Calculated properties

When cubic Ag1 Al1 Cr4 Se8 (F4̄3m, cubic) is calculated with r2SCAN meta-GGA, the conduction-band effective mass is 0.47 m_e.

When monoclinic Bi1 P1 Sc4 Te2 (P2/m, monoclinic) is calculated with r2SCAN meta-GGA, the theoretical bandgap is 0.00 eV.

When PbSn2Se2S (Fmm2) is calculated with r2SCAN+rVV10, the ΔH_f is -0.51 eV atom⁻¹.

When trigonal Br6 Pb1 Sb1 Tl1 (P3̄1c, trigonal) is calculated with r2SCAN+rVV10, the theoretical SOC-corrected minimum direct gap is 2.07 eV.

When LiVSi2O6 (P21/c) is calculated with r2SCAN+U, the separation of the two highest valence bands in the VBM spin channel is 0.00 eV.

We ran r2SCAN meta-GGA on triclinic Ag7 Nb1 S6 (P1, triclinic) and found that its average QTAIM charge of Ag is 0.40 e, its average QTAIM charge of Nb is 1.87 e and its average QTAIM charge of S is -0.77 e.

When tetragonal Ag3 Ga1 La2 Zn4 (P4̄m2, tetragonal) is calculated with r2SCAN meta-GGA, the spectral width of the hyperbolic regime is 0.00 eV and the average interband ε₂ between 800 and 2500 nm is 46.

When orthorhombic Au3 Hf1 Sc2 (Cmmm, orthorhombic) is calculated with r2SCAN meta-GGA, the average Bader volume of Sc is 11.1 Å³, the average Bader volume of Hf is 14.1 Å³ and the average Bader volume of Au is 26.8 Å³.

When monoclinic Mo2 Ta5 (C2/m, monoclinic) is calculated with r2SCAN meta-GGA, the cell volume per atom is 17.3 A^3/atom.

We ran r2SCAN meta-GGA on orthorhombic Ga5 Rh3 Y2 (Ibam, orthorhombic) and found that its partial DOS of Y 4d states at E_F per eV and Y atom is 0.51, its partial DOS of Rh 4d states at E_F per eV and Rh atom is 0.31, its partial DOS of Ga 4s states at E_F per eV and Ga atom is 0.028 and its partial DOS of Ga 4p states at E_F per eV and Ga atom is 0.28.

We ran r2SCAN+U on Na2CrF4 (P21/c) and found that its mean local plus induced spin moment per Cr atom is 4 μ_B.

We ran r2SCAN+rVV10 on rhombohedral Cl6 Na2 Re1 (R3̄, rhombohedral) and found that its ratio of bulk to shear moduli (K/G) is 1.67, its longitudinal sound velocity v_L is 2.89 km s⁻¹, its shear sound velocity is 1.67 km s⁻¹, its Debye velocity is 1.85 km s⁻¹, its characteristic Debye temperature Θ is 191 K and its minimum lattice thermal conductivity κ_min is 0.42 W m-1 K-1.